Simulation summary

According to r2SCAN on r2SCAN+rVV10 geometries, a surface Pt atom (bonded to 9 Pt, and to Co of the adsorbate; level with the adsorbate-free surface's top heavy atom; one of 2 alike) beside the adsorbed product of the step Co(C5H5)(CO)* → Co(C5H5)* + CO* (earlier: CoCp(CO)2 dissociates at its bond to CO) on clean (111) surface of platinum (coverage 0.94 × 10¹⁴ cm⁻²) (remark: the program warned about the relaxation's electronic state; the product may have lower forms) has a ground-state Bader charge of Pt of -0.14 e, a q_Bader(Pt) with the core hole (hole charge included) of -0.08 e and a highest minus lowest initial-state Pt 4f7/2 core-level shift (CLS) among like atoms of 0.09 eV.